First-principles data

[HSE06 hybrid DFT] LaRhSiN (P4/nmm, tetragonal), (100) surface, 5.9 Å thick layer: work function Φ = 3.38 eV